Calculated properties

## MgZr4N6 in C2/c, monoclinic
DFT-r2SCAN results
volume: 12.8 Å³ per atom

## (0 1 1)-oriented Hg2WO4 surface in P21/c, monoclinic
DFT-r2SCAN results
surface energy: 0.24 J/m²

## SrNi2P2 in I4/mmm, tetragonal
DFT-r2SCAN results
spin polarisation of the current, negative for the minority spin: 0.00 %
lowest plasma frequency of any direction: 3.05 eV
highest plasma frequency of any direction: 5.58 eV
resistivity times mean free path: 10.8 10⁻¹⁶ Ω m²
resistivity times mean free path, along the best axis: 8.3 10⁻¹⁶ Ω m²
resistivity times mean free path, along the worst axis: 26.5 10⁻¹⁶ Ω m²

## ordered Hf0.5Ti0.5Pt2Zn in P4/mmm, tetragonal
DFT-PBEsol results
formation energy: -0.87 eV per atom